r2SCAN on HSE06 geometries gives La on Zr's site next to W on Hf's site in HfZrO4 (Pc) (polar orthorhombic phase, Hf and Zr in alternate (001) planes, charge -2, spin 3/2, about C1 symmetry, nucleus: Zr with 7 O at 2.05 to 2.22 Å, 3.48 Å from the atom with the most spin) (remark: not checked against measurements) a quadrupole interaction constant eQV_zz/h for zirconium-91 of 30.1 MHz.
DD-PBE0 on HSE06 geometries gives Cl on O's site next to interstitial H in monoclinic ZrO2 (P21/c) (charge -1, spin 1/2, on the O site with 3 Zr at a mean 2.09 Å, about C1 symmetry, nucleus: Zr with 7 O at 2.05 to 2.34 Å and 1 Cl at 3.28 Å, 4.02 Å from the atom with the most spin) (remark: not checked against measurements; the sign means little, as η is near 1) a quadrupole interaction constant eQV_zz/h for zirconium-91 of -28.4 MHz.